First-principles data

Q: What does r²SCAN+U give for SrNpIrO6 (P-31c)?
A: The minimum Ir–O interatomic distance is 2.00 Å, the minimum Np–O interatomic distance is 2.09 Å and the minimum Sr–O interatomic distance is 2.51 Å.